First-principles data

Q: What does PBEsol on r²SCAN geometries give for Ga incorporated on the Mo sublattice (Ga(Mo)) in Mo2C (space group No. 60) (remark: not checked against measurements)?
A: The solution energy of Ga relative to bulk Ga and bulk Mo is 1.80 eV.

Task: estimate the PBEsol on r²SCAN geometries result for Cr incorporated on the Si sublattice (Cr(Si)) in TiSi2 (space group No. 70) (remark: not checked against measurements).
Answer: solution energy of Cr relative to bulk Cr and bulk Si 2.12 eV

Q: What does r²SCAN on r²SCAN+rVV10 geometries give for one Ar atom in glassy MgAl2O4 (most favorable site in one cell, center to nearest glass atom 2.36 Å before insertion, shortest contact after insertion 2.55 Å for Ar–Mg) (remark: not checked against measurements; a learned potential made the glass; bonds of the glass change)?
A: The E_sol (vs. free gas, < 0 if bound) is 0.99 eV.

Task: estimate the PBEsol on rescaled r²SCAN geometries result for one C atom captured by the B monovacancy in TaB2 (space group No. 191) (C coordinated by 3 B, vacancy formation energy included, referenced to diamond and elemental B) (remark: not checked against measurements; the real crystal is probably full of vacancies, unlike this ideal one).
Answer: E_sol (no ZPE) 2.83 eV

Task: estimate the PBEsol on r²SCAN geometries result for an interstitial In atom (In(i)) in ZrN (space group No. 225) (remark: not checked against measurements; it pushes an atom of N off its site).
Answer: In defect formation energy (reference: elemental bulk In) 12.23 eV

Task: estimate the RPBE on r²SCAN geometries result for an extra Ta atom in amorphous Ni50Zr50 (relaxed from the largest voids, mean over sites) (remark: not checked against measurements; a learned potential made the glass).
Answer: formation energy in the Ta-rich limit (bulk Ta reference) 0.66 eV and transition-state solution energy for the easiest hop, relative to bulk tantalum 1.88 eV

Task: estimate the r²SCAN+rVV10 on r²SCAN geometries result for an excess Rh atom in BPSG with B:P:Si = 3:2:14 (total charge -1, E_F halfway between the band edges, sample mean over cells with the metal at each cell's lowest-energy site) (remark: not checked against measurements; the glass is a bond-switching model).
Answer: formation energy in the Rh-rich limit (bulk Rh reference) 4.10 eV and E_sol (ref. free Rh atom) -1.69 eV

Task: estimate the r2SCAN result for an Ru atom inserted into amorphous ZrSiO4 (total charge +1, E_F halfway between the band edges, sample mean over cells with the metal at each cell's lowest-energy site) (remark: not checked against measurements; a learned potential made the glass).
Answer: formation energy in the Ru-rich limit (bulk Ru reference) 2.54 eV and E_sol (ref. free Ru atom) -3.73 eV

Q: What does r²SCAN+rVV10 on r²SCAN geometries give for an Ni atom inserted into amorphous WO3 (total charge +3, E_F halfway between the band edges, sample mean over cells with the metal at each cell's lowest-energy site) (remark: not checked against measurements; a learned potential made the glass; charge or spin leaves the guest in some cells; the glass settled further in some cells)?
A: The formation energy in the Ni-rich limit (bulk Ni reference) is -1.93 eV and the E_sol (ref. free Ni atom) is -6.78 eV.

Q: What does r²SCAN+rVV10 on rescaled r²SCAN geometries give for one Br atom captured by the Si monovacancy in RhSi (space group No. 62) (6 Rh and 4 Si around the Br atom, energy to form the vacancy counted, Br2 gas as the Br source, removed Si placed in a pure Si reservoir) (remark: not checked against measurements)?
A: The E_sol (no ZPE) is 3.24 eV and the ZPE-corrected solution energy (ZPE from r2SCAN) is 3.26 eV.

Task: estimate the r2SCAN result for La interstitial in hydrogenated amorphous silicon carbonitride (a-SiCN:H, 21 at.% H) (total charge +1, E_F halfway between the band edges, sample mean over cells with the metal at each cell's lowest-energy site) (remark: not checked against measurements; the glass is a bond-switching model; the guest binds to a flaw of the glass in some cells; the glass settled further in some cells).
Answer: formation energy in the La-rich limit (bulk La reference) -3.96 eV and E_sol (ref. free La atom) -7.89 eV

Task: estimate the r2SCAN result for an interstitial P atom (P(i)) in HfN (space group No. 225) (most stable site: P substituting for N with the N atom pushed out, P with 1 N neighbours, N atoms relaxed off their lattice sites, relative to gaseous P2) (remark: not checked against measurements; the small cell strains the interstitial, raising its energy).
Answer: E_sol (no ZPE) 5.24 eV and heat of solution with zero-point correction 5.31 eV

Q: What does r²SCAN on r²SCAN+rVV10 geometries give for one Xe atom in a-SiBCN containing 8 at.% H (Si28B24N54C8H10 cell) (most favorable site in one cell, center to nearest glass atom 3.05 Å before insertion, shortest contact after insertion 3.22 Å for Xe–N) (remark: not checked against measurements; the glass is a bond-switching model; bonds of the glass change; counted from a lower form of the glass)?
A: The E_sol (vs. free gas, < 0 if bound) is 0.29 eV.

Q: What does RPBE on r²SCAN geometries give for Bi incorporated on the Co sublattice (Bi(Co)) in CoSi2 (space group No. 225) (chemical potentials bounded by the elemental phases or spontaneous vacancy formation, competing compounds not considered) (remark: not checked against measurements)?
A: The solution energy of Bi under Co-rich conditions, relative to bulk Bi is 5.02 eV and the solution energy of Bi under Si-rich conditions, relative to bulk Bi is 3.78 eV.

Q: What does r²SCAN+rVV10 on r²SCAN geometries give for an Co atom inserted into amorphous Ta3N5 (total charge +3, E_F halfway between the band edges, sample mean over cells with the metal at each cell's lowest-energy site) (remark: not checked against measurements; a learned potential made the glass; the glass settled further in some cells)?
A: The formation energy in the Co-rich limit (bulk Co reference) is -0.84 eV and the E_sol (ref. free Co atom) is -5.73 eV.

Task: estimate the RPBE on r²SCAN geometries result for Mg on Mo's site in Mo3Al (space group Pm-3n) (rich limits set by the pure elements or spontaneous vacancies, ignoring other compounds) (remark: not checked against measurements).
Answer: solution energy of Mg under Mo-rich conditions, relative to bulk Mg 1.77 eV and solution energy of Mg under Al-rich conditions, relative to bulk Mg 1.46 eV